compound & space group & case & functional & remark & result \\
\hline
diamond cubic Si & Fd-3m & Te on Si's site, net spin 1 μB at charge +1 and 0 μB at charge 0 & DD-r²SCAN & such barriers missed their lab check, and real ones can be far lower & Marcus barrier for electron capture in charge state +1 0.43 eV \\
monoclinic hafnium dioxide & P2_1/c, monoclinic & N substitutional on O, 3-coordinate O site, mean O–Hf bond length 2.08 Å, spin-only moments 1 μB (charge +4) and 0 μB (charge +3), charge +3 in a higher-lying local minimum & DFT (r2SCAN) & it has rearranged away from the named sites; one charge is never the lowest (negative U); other motions may carry the capture; from an extrapolated curve; such barriers missed their lab check, and real ones can be far lower & Marcus barrier for electron capture in charge state +4 0.66 eV \\
wurtzite GaN & P63mc & Mn on Ga's site next to a vacancy of Ga, net spin 4 μB at charge +1 and 5 μB at charge 0 & hybrid DFT (HSE06) & the spin is unsure; a lower electronic state was found; such barriers missed their lab check, and real ones can be far lower & Marcus barrier for electron capture in charge state +1 0.82 eV; Marcus barrier for hole capture in charge state 0 0.02 eV \\
beta-trisilicon tetranitride & - & vacancy–vacancy defect pair (V_Si–V_N), 3-coordinate N site, mean N–Si bond length 1.74 Å, spin-only moments 1 μB (charge 0) and 0 μB (charge -1), charge 0 in a higher-lying local minimum & DD-r²SCAN & such barriers missed their lab check, and real ones can be far lower & Marcus barrier for hole capture in charge state -1 0.21 eV \\